First-principles data

formula  case  method  height h of C above the top atoms of the bare surface [Å]  nearest-neighbor C–Ti distance [Å]  atoms-in-molecules (AIM) charge of carbon [e]
interstitial C in the subsurface of Si/Ti-terminated Ti$_{5}$Si$_{3}$(0001)  2.1 carbon atoms per nm², in the most stable of the sites lying 2.15 to 4.3 Å under the surface  rev-vdW-DF2  -3.85  2.15  -1.82